SCAN run on LuYIr6B3C (space group P-6m2, hexagonal) (remark: doubtful: it includes the strain energy of another functional's geometry) finished: formation energy from the elements = -0.6 eV atom⁻¹
MACE-MPA-0 (machine-learned potential) run on Si-I, neutral Li interstitial, 54-site supercell, all Δμ = 0 relative to the elemental phases finished: energy of formation = 0.3 eV
PBEsol run on H2Cd2O2BrCl (space group P3m1), (11-20) surface, 3.7 Å film finished: ionisation energy = 7.4 eV
SevenNet-0+D3(BJ) (machine-learned potential) run on Mo2SSe3 (space group C2/m, monoclinic), atomically thin sheet, 1-layer-thick film finished: cleavage energy = 0.5 J/m²